diamond cubic elemental silicon, defect pair of tin at a substitutional site and selenium at a substitutional site, N↑ − N↓ equivalent to 1 μB at q = +1 and 0 μB at q = 0
functional: DD-r2SCAN
mass-weighted atomic displacement between the relaxed +1 and 0 charge states: 0.37 amu^½ Å
largest atomic displacement between the +1 and 0 charge states: 0.02 Å

amorphous Si$_{40}$O$_{70}$ (SiOₓ, x = 1.75), reaction Si-Si + HBr → Si-Br + H-Si of one molecule with one Si-Si bond, low-product site with a 2.3 Å Si–Si bond, target Si bound to 3 O and 1 Si, leaving Si bound to 3 O and 1 Si inclined at 110°, 110° and 111° to the bond
functional: PBE0-D3(BJ) on r2SCAN+rVV10 geometries
remark: barely checked against measurements; the glass is a bond-switching model; other bonds change too; probably about 0.2 eV too low, to judge by coupled cluster on molecules
barrier height ΔE‡ relative to the infinitely separated molecule and glass: 2.41 eV
activation barrier ΔE‡ referenced to the molecule's most stable precursor state at the bond: 1.32 eV

rutile-phase TiO$_{2}$ containing 1 La and 1 Sb in place of Ti atoms per 16 formula units, space group P1, fully optimized lattice, most stable atomic arrangement found
functional: r2SCAN+rVV10
remark: not checked against measurements; the rutile cell is partly reconstructed; the rutile cell can't hold a distortion that may lower it
effective coordination number (ECN) of antimony: 6
maximum deviation of antimony from its ideal crystallographic position: 0.05 Å
average La bond length: 2.313 Å
shortest La bond length: 2.249 Å
effective coordination number (ECN) of lanthanum: 6.1
maximum deviation of lanthanum from its ideal crystallographic position: 0.41 Å

2H-aluminium nitride, defect pair of aluminum-site zirconium and nitrogen-site oxygen, charge -1, spin 1/2, about Cs symmetry, nucleus: O with 3 Al at 1.78 to 1.96 Å and 1 Zr at 2.11 Å, part of the defect, 2.11 Å from the atom with the most spin
functional: DFT-HSE06
remark: the sign means little, as η is near 1
C$_{Q}$(¹⁷O): -2.56 MHz
asymmetry parameter of the electric-field-gradient (EFG) tensor: 1

CH$_{3}$ on (211)-oriented rhodium with a preadsorbed MeCp density of 1.7 × 10¹⁴ cm⁻², surface cell area 1.78 nm²
functional: rev-vdW-DF2
remark: this method missed its lab check on clean surfaces; the layer has a lower arrangement that the search missed
binding energy to the surface (negative if bound): -2.45 eV

α-cristobalite SiO2(101) with 4.9 single silanols per nm², band of the bend of OH bonded to Si (mixed with the rock of CH3 bonded to N; the higher in wavenumber of 2 such; one mode per cell) at the reacting site after the step O-HfCl3* + MeNH2 → O-HfCl2(NHMe)* + HCl (earlier: HfCl4 binds at O-H and loses Cl as HCl), 1.6 nm² cell
functional: DFT-PBEsol
remark: not checked against measurements; another conformer than in r2SCAN+rVV10; the product may have lower forms; rough, from few k-points
total in-plane IR intensity per cell (both components added): 39 km/mol

Ge diffusion along the coincidence interface of Ir(111) with Ti-terminated TiN(111), matched at 16:13 surface cells, rotated by 13.9°, TiN strained by 0.8% and 0.8%
functional: DFT-r2SCAN
remark: this method missed its lab check; an idealized interface; metastable, as the host can rebuild around the defect
activation enthalpy of diffusion in the [$\bar{1}$01] direction, including any defect formation enthalpy: 3.37 eV
activation enthalpy of diffusion in the [1$\bar{2}$1] direction, including any defect formation enthalpy: 3.37 eV
activation energy difference relative to bulk diffusion, along the easiest direction: -0.12 eV
ΔQ + E$_{seg}$ for the direction of lowest activation energy, with ΔQ = Q$_{gb}$ − Q$_{bulk}$: -0.37 eV

single He atom inserted into amorphous Ti$_{35}$Si$_{22}$N$_{43}$, in one cell, at the most stable site, with nearby atoms N 2.35, Ti 2.42, N 2.45, N 2.46, Si 2.57, N 2.61, Ti 3.02, Ti 3.07 Å away, without zero-point energy
functional: PBEsol on rescaled r2SCAN geometries
remark: not checked against measurements; the glass itself settled at a site, which makes this unsure; a most stable site has a host atom moved to another place, and a lower one may have been missed; a learned potential made the glass
E$_{sol}$ at the most favorable site per atom, from gaseous He: 0.52 eV

amorphous InGaZnO4 of low density (5.24 g/cm³), O atom (neighbours Ga at 1.84 Å (which has 3 O), Zn at 1.99 Å (4 O), In at 2.04 Å (4 O); 3.5 Å from the defect) at an O vacancy holding one H (charge 0; as H on metal; the missing O was bonded to 2 In, 1 Ga and 1 Zn; nearest metals Zn at 1.7 Å, Ga at 1.9 Å, In at 2.3 Å, In at 2.6 Å and In at 3.9 Å)
functional: LAK on r2SCAN geometries
remark: a learned potential made the glass; this form is never the stable one in HSE06
site-projected s spin magnetisation (PAW sphere): 0.008 electrons
α minus β p-electron population in the atom's PAW sphere: 0.066 electrons

H$_{3}$O⁺-mediated acid hydrolysis of Si(OH)$_{3}$-H at the silicon–hydrogen bond in aqueous media, 3 added explicit waters, c(etchant) = 1 mol/L, along the associative path
functional: DLPNO-CCSD(T)/CBS//B3LYP-D4 plus ωB97M-V/SMD solvation
remark: this method missed its lab check; probably too high, as the hydronium must stay beside the bond
reactant-complex free energy at 25 °C, referenced to the free reactants: 30.9 kJ mol⁻¹
Gibbs energy change from the separated reactants to the first intermediate (adduct) at 25 °C: 65.3 kJ mol⁻¹
G(INT2, adduct) − G(separated reactants) at 25 °C: 69.9 kJ mol⁻¹
Gibbs energy of the third transition state relative to the separated reactants (Si-H breaks and 2 H transfers, 25 °C): 127.7 kJ/mol

a shorted capacitor of polar (Pca21) Hf0.5Zr0.5O2 (001) between Ti-ended TiN(111) electrodes, 8 cation planes thick, ordered alloy, rock-salt TiN strained to fit the film, abrupt single-domain model, polarization counted from cubic fluorite, with W in place of the metal of the electrode's first plane at its top interface, polarized toward the top interface
functional: LDA on r2SCAN+rVV10 geometries
remark: not checked against measurements
through-thickness electric field in the film (positive along P, negative against it): 3.3 MV/cm

tetragonal NbAs (niobium monoarsenide) (I4$_{1}$md), free-standing 0.69 nm thick (100) film, thickness: 4 atomic layers, adsorbate: O (ordered, top side only), coverage: 2.4 atoms/nm²
functional: DFT-r2SCAN
adsorption height of O relative to the highest film atom: 0.75 Å
shortest O–Nb adsorbate–substrate distance: 2.07 Å

the reaction NbF5* → NbF4* + F* on Si-terminated NbSi2(10-12) precovered with 13.7 F per nm², 1.53 nm² cell
functional: r2SCAN+rVV10//rev-vdW-DF2
remark: the same calculation in rev-vdW-DF2 missed its lab check on clean surfaces' barriers; the surface itself rearranges; the layer rearranges into a higher form than its reference, and a lower one may exist; may include a further rebuilding of the surface; no saddle, and the path may rise further
highest energy on the proposed pathway, relative to the vapour-phase reactant: 1.64 eV

AlH(CH$_{3}$)$_{2}$* decomposition to Al(CH$_{3}$)$_{2}$* + H* over Al/Co-terminated CoAl(110) with 17.6 atoms/nm² of predeposited cobalt, surface cell area 0.91 nm²
functional: rev-vdW-DF2
remark: this method missed its lab check on clean surfaces' barriers; no saddle, as the path falls straight to the products; a reactant or product has no intact minimum; further bonds break past the saddle
highest energy on the proposed pathway, relative to the vapour-phase reactant: -1.69 eV

sapphire (aluminum(III) oxide), defect pair of aluminum-site zirconium and aluminum-site calcium, charge -1, spin 1/2, about C3 symmetry, nucleus: Ca with 6 O at 2.09 to 2.29 Å, part of the defect, 2.84 Å from the atom with the most spin
functional: DD-PBE0 on HSE06 geometries
remark: the isotropic part lacks core polarization
isotropic ⁴³Ca hyperfine coupling a: -2.30 MHz
anisotropic ⁴³Ca hyperfine constant b (A∥ = a + 2b): -0.69 MHz

single W atom adsorbed on a pseudomorphic Pt bilayer on Ir(111)
functional: DFT-PBEsol
remark: not checked against measurements; the added element's arrangement is assumed
hopping diffusion barrier E$_{hop}$ along the lowest-barrier direction: 0.200 eV
barrier for replacement of a surface-layer atom by the adatom (exchange process): 1.038 eV